At the DFT-PBE level, ordered NiGe<sub>0.5</sub>Si<sub>0.5</sub> [Pmn2<sub>1</sub>, #31] (remark: without LO-TO splitting) shows a highest phonon wavenumber at q = 0 (without LO–TO splitting) of 379 cm^-1.
According to rev-vdW-DF2, Co<sub>3</sub>Cl<sub>5</sub>Br [Cm, #8] has a mean separation ⟨d⟩ between cobalt and its 6 closest neighbors of 2.441 Å.
According to DFT-PBEsol, a neutral Ga-on-Al antisite in InGa2AlO6 [R3] (40-atom cell, from the pure elements) has an E<sub>f</sub> of 2.92 eV.
At the DFT (LDA) level, a Ge atom occupying a N lattice site in cubic Hf<sub>3</sub>N<sub>4</sub> [I-43d, #220] (1-in-16 replacement) (remark: doubtful: it includes the strain energy of another functional's geometry) shows a substitution energy of 7.51 eV.